clean (010) face of orthorhombic NiSi (Pnma, shortest axis b), Cl atom (bonded to Zr, and to Ni of the surface) of intact adsorbed ZrCl4, adsorbate coverage of 0.89 per nm² / r2SCAN on r2SCAN+rVV10 geometries (remark: the thin slab distorts; the surface is metastable, as it has a lower form; a bond of the surface opens) / ground-state q_Bader(Cl): -0.59 e / final-state Bader charge of Cl, including the core-hole charge: -0.03 e / screening electrons gained by the adsorbate with the core hole (Bader count, which overstates charge transfer): 0.64
interstitial hydrogen in amorphous indium gallium zinc oxide (In:Ga:Zn = 1:3:2), simulation cell of 168 atoms, sample ID 2, Fermi level at the conduction band bottom, energies vs. ½H2 / HSE06 (remark: a learned potential made the glass; the activation energy is too high, to judge by measurements) / formation plus migration energy for long-range diffusion, from the lowest-energy site, charge state +1: 0.69 eV
amorphous mixed oxide of indium, gallium and zinc in the atomic proportions 3:1:2, Zn atom (bonded to 4 O at 1.89 to 2.39 Å), pristine, quenched model 3 / HSE06 on r2SCAN geometries (remark: such values missed their lab check; a learned potential made the glass) / ⁶⁷Zn C_Q: 41.9 MHz
an antiparallel bilayer of SnSe2 in AbC AcB stacking, at +4% biaxial strain, sites lettered from the bottom, anions in capitals / optB86b-vdW (remark: not checked against measurements) / valence band maximum with respect to the top-surface vacuum level: -6.103 eV / conduction band edge Ec relative to the vacuum level on the upper side: -5.613 eV
gas-phase dissociation SeCl(NHMe) → Se(NHMe) + Cl / CCSD(T)//ωB97X-D3(BJ) (remark: not checked against measurements) / bond dissociation energy at 0 K: 2.56 eV
gas-phase reaction Cu(OtBu) → Cu(OH) + Me2C=CH2 / PBE0-D3(BJ) (remark: not checked against measurements) / reaction enthalpy at 298 K: 65.5 kJ mol⁻¹ / reaction entropy at 298 K and 1 bar: 170 J/(mol K)
melt-quenched amorphous InGaZnO4 (quench rate 3 K/ps), O atom (neighbours Zn at 1.95 Å (which has 4 O), Ga at 1.97 Å (4 O), Zn at 2.02 Å (4 O), Zn at 2.18 Å (5 O)), pristine, quenched model 2 / HSE06 ΔSCF on r2SCAN geometries (remark: not checked against measurements; a learned potential made the glass) / ΔEB(O 1s) with respect to the pristine-film O average: 0.29 eV
Nb in place of Li at the 180° domain wall on (11-20) in R3c LiNbO3, the Y wall, charge +4, defect at (0.25, 0.25, 0.25) of the non-polar parent's rhombohedral cell, one defect per 82 Å² of wall / r2SCAN on r2SCAN+rVV10 geometries (remark: not checked against measurements; uncorrected for its images' field, which can attract the wall) / absolute energy difference between the two domains: 0.000 eV
amorphous In-Ga-O with In:Ga = 3:1, Ga atom (bonded to 4 O; 3.91 Å from the defect) at an O vacancy (charge 0; the missing O was bonded to 4 In; nearest metals In at 1.8 Å, In at 2.2 Å, In at 2.3 Å, In at 2.4 Å and Ga at 3.6 Å) / r2SCAN (remark: such values missed their lab check; a learned potential made the glass) / ⁷¹Ga QCC (C_Q): 18.4 MHz / asymmetry ηQ of the quadrupole coupling tensor: 0.30
IrAl (Pm-3m), randomly placed Al atoms on Ir sites, 6.1 per 100 lattice sites, or 12% of the Ir sites / r2SCAN on PBEsol geometries / density of states at the Fermi level: 0.27 states/(eV atom)
amorphous mixed oxide of indium, gallium and zinc in the atomic proportions 1:1:4, Zn atom (bonded to 4 O; 2.68 Å from the defect) at interstitial H (charge -1; as H on metal; nearest metals Zn at 1.7 Å, Zn at 1.8 Å, Zn at 2.2 Å, Zn at 2.7 Å and Zn at 2.9 Å) / r2SCAN (remark: such values missed their lab check; a learned potential made the glass; usually not the lowest form at this charge) / ⁶⁷Zn C_Q: 22.8 MHz / asymmetry ηQ of the quadrupole coupling tensor: 0.74
rutile TiO2/SiO2 (001) superlattice, repeated bilayer of 2 and 1 cation planes, free of stress, P21/c structure, ideal rutile basis ordered so that a ≤ b, constant-strain monodomain values at 0 K / LDA (remark: the same calculation in r2SCAN+rVV10 missed its lab check; undoped rutile TiO2 comes out much too soft) / mean static dielectric constant ε0: 56.4 / out-of-plane εs: 52.9 / εa(0): 58.9 / zero-frequency dielectric constant for E ∥ b: 57.3 / static relative permittivity along the c axis: 52.9
fluorinated β-Ga2O3(010) with 11.6×10¹⁴ F/cm², reaction GaBr* + F* + HBr(g) → GaBr2* + HF(g) at a top Ga atom (originally bonded to 3 F and 2 O), A = 1.37 nm² per surface cell / RPBE//r2SCAN+rVV10 (remark: not checked against measurements; a state may be metastable; the surface is metastable, as it has a lower form) / reaction energy for uptake of the ligand: 0.12 eV
LiCu2Ge (No. 225), geometry optimized at the r²SCAN level / r2SCAN + Boltzmann transport with a constant mean free path (remark: not checked against measurements) / orbital MR (B ⊥ I, Bλ = 100 T nm, three-axis average): 0.70 % / orbital MR (B ⊥ I, Bλ = 1000 T nm, three-axis average): 20 % / longitudinal orbital MR ratio [ρ(B) − ρ(0)]/ρ(0) at Bℓ = 100 T nm, three-axis mean: 0.51 % / longitudinal orbital MR ratio [ρ(B) − ρ(0)]/ρ(0) at Bℓ = 1000 T nm, three-axis mean: 15 %
amorphous In-Zn-O with In:Zn = 2:1, In atom (neighbours O at 2.09, 2.10, 2.17, 2.22, 2.23 and 2.62 Å; nearest metal Zn at 2.97 Å; 5.44 Å from the defect) at an O vacancy (charge +1; the missing O was bonded to 2 In and 2 Zn; nearest metals In at 1.8 Å, Zn at 2.3 Å, Zn at 2.6 Å, In at 2.6 Å and Zn at 3.3 Å) / r2SCAN (remark: not checked against measurements; a learned potential made the glass; it may ionize in a larger cell; this method's Ga and In couplings were 30 to 70% too small in two measured radicals; the isotropic part lacks core polarization; this form is never the stable one in HSE06) / Fermi contact term for ¹¹⁵In: 69.8 MHz / principal value of A(¹¹⁵In) with the smallest magnitude: 68.9 MHz / ¹¹⁵In HFCC (intermediate-magnitude principal component): 68.9 MHz / ¹¹⁵In hyperfine coupling tensor principal component (largest in magnitude): 71.6 MHz
HCN adsorbed on Si/Ti-terminated Ti5Si3(0001) / rev-vdW-DF2 (remark: the program warned about an electronic state) / change in zero-point energy upon adsorption: 0.07 eV / total net Bader charge summed over the adsorbate atoms: -1.84 e / work function change upon adsorption at one adsorbate per 1.44 nm²: -0.09 eV / top harmonic vibrational frequency of the adsorbed species: 2979 1/cm
gas-phase reaction VI4 + NH3 → VI3(NH2) + HI / ωB97M(2)//PBE0-D3(BJ) (remark: not checked against measurements) / reaction enthalpy at 298 K: 61.2 kJ mol⁻¹
the aqueous reaction H2O2 + GeH(OH)2(SiH3) → H2O + Ge(OH)3(SiH3), undissociated molecules at 1 mol/L in pure water, no explicit solvent / ωB97M-V/SMD//B3LYP-D4 (remark: checked against only a few measurements) / reaction free energy at 25 °C: -381.6 kJ mol⁻¹ / ΔE_elec of reaction: -399.1 kJ mol⁻¹
bare rutile TiO2(110), reaction HfCl4 → HfCl3* + Cl* (dissociative adsorption), 1.15 nm² cell / RPBE//r2SCAN+rVV10 (remark: not checked against measurements; sensitive to the slab's thickness) / reactant adsorption energy (negative if bound): 0.05 eV / ΔE_rxn from the separated reactants to the product: -0.22 eV / reaction energy for the lowest-energy site found, from separated reactants to product: -0.72 eV
hydroxylated α-Al2O3(0001) (15.3 bridging OH per nm²) with adsorbed GeF4, molecularly adsorbed at 0.73 per nm² / rev-vdW-DF2//r2SCAN+rVV10 (remark: not checked against measurements) / adsorption energy (negative if bound): -1.26 eV
clean Ru(0001), reaction Ru(EtCp)2 → C14H17Ru* + H* (by C-H scission; Ru(EtCp)2 = bis(ethylcyclopentadienyl)ruthenium) at a full inhibitor layer of butylphosphonic acid (bound by BuPO3H2 → PC4H10O3* + ½ H2; 5.7 per nm²), slab cell with a surface area of 1.57 nm² / r2SCAN+rVV10 (remark: not checked against measurements; a structure isn't fully relaxed; a surface atom is drawn up, over an unknown barrier; from a constrained structure, not a true saddle; the reference layer relaxed to a lower form) / transition-state level, with the zero of energy at the separated reactants: 7.78 eV / transition-state energy relative to the adsorbed state: 8.45 eV / increase in TS energy caused by the inhibitor, relative to the uninhibited surface, each at its best site: 10.07 eV
Ru_4/1T-SnS2 (monolayer), no chemical reaction with the support / HSE06+D3(BJ)//r2SCAN+rVV10 (remark: the same calculation in r2SCAN+rVV10 missed its lab check; rests on an intact structure that is metastable against reacting with the surface; the program warned about an electronic state; the flat form isn't level) / energy of the heaped or upright form less the flat-lying form: 2.18 eV
clean Au(111), ordered monolayer of the thiol C7H8S (R-SH → RS* + ½ H2, R = benzyl), 3.92 × 10¹⁴ molecules/cm², 2 per cell / optB88-vdW on rev-vdW-DF2 geometries (remark: not checked against measurements; without the metal adatoms that real thiolates bind; without the herringbone reconstruction) / SAM formation energy per molecule vs the unfunctionalized surface and gas-phase precursor (negative if exothermic): -1.04 eV
antipolar orthorhombic (Pbca) Hf0.5Zr0.5O2 doped with 12.5 cat.% Y, charge-compensated by oxygen vacancies on 3.12% of the O sites, 0 GPa, Hf14Zr14Y4O62 quasirandom supercell, single configuration / r2SCAN+rVV10 / min(apc, bpc, cpc): 5.062 Å / bpc (apc ≤ bpc ≤ cpc): 5.126 Å / pseudocubic long-axis length: 5.257 Å